Simulation summary

Compound	Space group	System	Functional	Result
hexagonal Po2Se	P63mc	-	r2SCAN+rVV10	mean Bader basin volume V_Bader of Po 33.0 Å^3; mean Bader basin volume V_Bader of Se 32.4 Å^3
orthorhombic CuMo3O10·H2O	Pnma	-	r2SCAN meta-GGA	volume per atom 12.3 Å³/atom
tetragonal Nb5Ga2Al	I4/mcm	-	r2SCAN meta-GGA	Ga–Ga nearest-neighbor distance 2.56 Å; dNN(Nb–Ga) 2.65 Å; dNN(Nb–Al) 2.78 Å
Ag7TaS6	Cm	-	r2SCAN meta-GGA	mean Bader basin volume V_Bader of Ag 19.7 Å^3; mean Bader basin volume V_Bader of Ta 13.7 Å^3; mean Bader basin volume V_Bader of S 24.5 Å^3
triclinic C4H13NO6P2Zn	P-1	-	r2SCAN+rVV10	zz component of the N electric-field-gradient tensor in its principal axis system -0.81 ×10²¹ V/m²; EFG asymmetry parameter η at the N site 0.60; absolute value of eQV_zz/h at the nitrogen nucleus 0.402 MHz; N NQR frequency ν_NQR (highest line) 0.362 MHz; zz component of the Zn electric-field-gradient tensor in its principal axis system -3.57 ×10²¹ V/m²; EFG asymmetry parameter η at the Zn site 0.80
tetragonal Ca2Ga7Al	P-4m2	-	r2SCAN meta-GGA	imaginary dielectric function ε2 (interband only) at 0.5 eV 37; imaginary dielectric function ε2 (interband only) at 0.75 eV 17; imaginary dielectric function ε2 (interband only) at 1 eV 16; imaginary dielectric function ε2 (interband only) at 1.25 eV 17; imaginary dielectric function ε2 (interband only) at 1.5 eV 22; imaginary dielectric function ε2 (interband only) at 2 eV 34
triclinic KTiCl3	P1	-	r2SCAN+U+rVV10	ΔHf -2.03 eV/atom
cubic ScRhIrZn	F-43m	193Ir Mössbauer spectrum	r2SCAN meta-GGA	Ir isomer shift δ (vs. Ir metal) 0.00 mm/s; Mössbauer quadrupole splitting of iridium 0.00 mm/s
monoclinic NiMnO(BO3)	Pc	-	r2SCAN+U	K/G 2.21; longitudinal sound velocity vL 7.48 km s⁻¹; transverse speed of sound 3.97 km s⁻¹; average sound velocity 4.44 km s⁻¹; T_Debye 623 K; κph,min 1.9 W/(m K)
monoclinic YTa6C3S6	C2/m	-	r2SCAN meta-GGA	zz component of the Y electric-field-gradient tensor in its principal axis system -8.08 ×10²¹ V/m²; EFG asymmetry parameter η at the Y site 0.01
Sc4SnGe2	I-42d	-	r2SCAN meta-GGA	scandium 3d density of states at the Fermi energy per eV per scandium atom 0.25; tin 5s density of states at the Fermi energy per eV per tin atom 0.001; tin 5p density of states at the Fermi energy per eV per tin atom 0.019; germanium 4s density of states at the Fermi energy per eV per germanium atom 0.001; germanium 4p density of states at the Fermi energy per eV per germanium atom 0.012
monoclinic Ba2Ag2Te3	C2/m	-	r2SCAN+rVV10	dNN(Ag–Te) 2.87 Å; dNN(Ba–Te) 3.40 Å
monoclinic TiW	P21/m	-	r2SCAN meta-GGA	bare conduction-electron plasma energy Ep 4.10 eV; lowest unscreened intraband plasma energy over electric-field directions 3.55 eV; lowest volume plasmon energy Ep 15.16 eV; Q_LSP (−ε′/ε″) at 633 nm 0.10; solar absorptance of an opaque sample 37 %; daylight transmittance of a 10 nm film 25 %
hexagonal YV6Sn4Ge2	P6/mmm	-	r2SCAN meta-GGA	imaginary dielectric function ε2 (interband only) at 0.5 eV 43; imaginary dielectric function ε2 (interband only) at 0.75 eV 31; imaginary dielectric function ε2 (interband only) at 1 eV 27; imaginary dielectric function ε2 (interband only) at 1.25 eV 23; imaginary dielectric function ε2 (interband only) at 1.5 eV 24; imaginary dielectric function ε2 (interband only) at 2 eV 21
tetragonal SrPd4Sn6	I-42m	-	r2SCAN meta-GGA	zz component of the Sr electric-field-gradient tensor in its principal axis system 6.90 ×10²¹ V/m²; EFG asymmetry parameter η at the Sr site 0.00; absolute value of eQV_zz/h at the strontium nucleus 50.9 MHz; Sr NQR frequency ν_NQR (highest line) 8.48 MHz; zz component of the Pd electric-field-gradient tensor in its principal axis system -1.70 ×10²¹ V/m²; EFG asymmetry parameter η at the Pd site 0.21
tetragonal TaCo2Ru	P4/mmm	-	r2SCAN meta-GGA	DOS(EF) (with SOC) 0.56 per eV per atom; cohesive energy including spin-orbit coupling 5.88 eV/atom